Formula, Space group, System, Theory, Length of the most stretched Mo–Mo bond at 0% tensile strain [Å], Length of the most stretched Mo–Mo bond at 1% tensile strain [Å], Length of the most stretched Mo–Mo bond at 2.5% tensile strain [Å], Length of the most stretched Mo–Mo bond at 5% tensile strain [Å], Length of the most stretched Mo–Mo bond at 7.5% tensile strain [Å], Length of the most stretched Mo–Mo bond at 10% tensile strain [Å]
Mo, #229, "ordered substitutional alloy with Cu occupying 1/16 of the Mo sites, neutral Mo15Cu cell of symmetry Pm-3m, in tension along [100], other stresses relaxed", r2SCAN, 3.155, 3.189, 3.241, 3.329, 3.416, 3.501